DFT results

- Ca3RhCu (Pmmn), (001) surface, 12.9 Å film: DFT (r2SCAN) workfunction 3.23 eV
- monoclinic AgMoZr₆(100) surface (#12), film 9.3 angstroms in thickness: hybrid DFT (HSE06) workfunction 3.83 eV
- orthorhombic CrRh(100) surface (#65), film 11.4 angstroms in thickness: DFT (PBEsol) workfunction 4.88 eV
- hexagonal Al₃Hf₂Ir(101̄0) surface (#194), film 9.0 angstroms in thickness: DFT-LDA workfunction 3.69 eV